Computed values

When CuTi2MoO6 in Pmma is calculated with r²SCAN+U (remark: the magnetic order is undecided), the magnetization M is 0.00 μB/atom.

We ran DFT-r2SCAN on Au3Ga4Al2 in P-3m1 and found that its magnetization M is 0.00 μB/atom.

We ran DFT-r2SCAN on IrO6YZr in Pna21, #33 and found that its magnetization M is 0.00 μB/atom.

We ran r²SCAN+rVV10 on Bi2SiTa3 in P-1, #2 and found that its magnetization M is 0.00 μB/atom.

When BiFeInTe4 in Pc is calculated with r²SCAN+rVV10, the magnetization M is 0.00 μB/atom.

We ran r²SCAN+U on Ge2O6Ti in P42/mnm, #136 and found that its magnetization M is 0.00 μB/atom.

When AgF2MnO4Sb in Immm, #71 is calculated with r²SCAN+U+rVV10, the magnetization M is 0.00 μB/atom.

We ran DFT-r2SCAN on Ag2Au4Ra in Pnnm, #58 and found that its magnetization M is 0.00 μB/atom.

We ran DFT-r2SCAN on FeHf2N5Zr in Pbam, #55 and found that its magnetization M is 0.00 μB/atom.

We ran r²SCAN+rVV10 on CrTe2Tl in Fd-3m, #227 and found that its magnetization M is 0.78 μB/atom.

When AlKSe4Si in I222, #23 is calculated with r²SCAN+rVV10, the magnetization M is 0.00 μB/atom.

We ran DFT-r2SCAN on HfO2 (hafnium(IV) oxide) in Pa-3, #205 and found that its magnetization M is 0.00 μB/atom.

When CuNbO4 in Imma, #74 is calculated with DFT-r2SCAN, the magnetization M is 0.00 μB/atom.

When GeMg4O8Si in F-43m, #216 is calculated with DFT-r2SCAN, the magnetization M is 0.00 μB/atom.

We ran r²SCAN+rVV10 on FeHfS5Zr in P2/c, #13 and found that its magnetization M is 0.00 μB/atom.

We ran DFT-r2SCAN on CFe3Mn in Pm-3m, #221 and found that its magnetization M is 2.31 μB/atom.